clean GaP(001)-2×4 reconstruction with mixed dimers, reaction H2O(g) → OH* + H* (dissociative adsorption; OH goes to the Ga atom and H to the P atom) at the two atoms of one dimer (bare Ga and bare P), computational cell spanning 2.36 nm^2 / transition-state theory on r2SCAN+rVV10 (remark: this method missed its lab check on barriers) / log10 of the rate of crossing the barrier in s⁻¹ (from the gas at 1 Torr, per free site, 400 °C): 2.4 / log10 of the rate of crossing the barrier in s⁻¹ (from the gas at 1 Torr, per free site, 550 °C): 2.5 / log10 of the rate of crossing the barrier in s⁻¹ (from the gas at 1 Torr, per free site, 700 °C): 2.6 / log10 of the rate constant of crossing the barrier in s⁻¹ (from the adsorbed state, 400 °C): 7.6 / log10 of the rate constant of crossing the barrier in s⁻¹ (from the adsorbed state, 550 °C): 8.4 / log10 of the rate constant of crossing the barrier in s⁻¹ (from the adsorbed state, 700 °C): 8.9
hydroxylated α-cristobalite SiO2(101) (single silanols, 4.9 OH/nm²), reaction O-InMe(dmp)* + H2O → O-In(OH)(dmp)* + CH4 (co-reactant's ligand exchange; following O-H* + InMe2(dmp) → O-InMe(dmp)* + CH4; the grafted In is bonded to one O of the surface; dmp = 3-dimethylaminopropyl), computational cell spanning 1.63 nm^2 / transition-state theory on RPBE//r2SCAN+rVV10 (remark: r2SCAN+rVV10 missed its lab check on barriers) / log10 of the rate of crossing the barrier in s⁻¹ (from the gas at 1 Torr, per free site, 100 °C): -10.8 / log10 of the rate of crossing the barrier in s⁻¹ (from the gas at 1 Torr, per free site, 200 °C): -8.3 / log10 of the rate of crossing the barrier in s⁻¹ (from the gas at 1 Torr, per free site, 300 °C): -6.6 / log10 of the rate of crossing the barrier in s⁻¹ (from the gas at 1 Torr, per free site, 400 °C): -5.5 / log10 of the rate constant of crossing the barrier in s⁻¹ (from the adsorbed state, 100 °C): -3.2 / log10 of the rate constant of crossing the barrier in s⁻¹ (from the adsorbed state, 200 °C): 0.0